{"formula": "N on O's site near the interface of amorphous Al2O3 on amorphous In3GaZn2O8", "case": "0.1 Å into the amorphous In3GaZn2O8 from interface 1, at a site bonded to 1 Al + 1 Ga + 1 In", "xc": "TASK", "remark": "one site in one model; shallow levels aren't counted; includes a wider rearrangement of the stack; a more oxidized form may be more stable; its depth differs with its charge", "most stable defect charge state with the Fermi energy at the amorphous In3GaZn2O8 valence-band edge [e]": 5, "stable charge state with the Fermi level at the conduction band minimum of a-In3GaZn2O8 [e]": -1}